At the r²SCAN+U+rVV10 and HSE06 level, C₄H₆CoO₆ (P2₁/c, #14) shows an electronic permittivity of 2.59, an ionic permittivity of 1.65, a refractive index of 1.61, a birefringence of 0.077, a reflectance below the gap of 0.055 and an electronic polarisability of 12.2 Å³ per formula unit.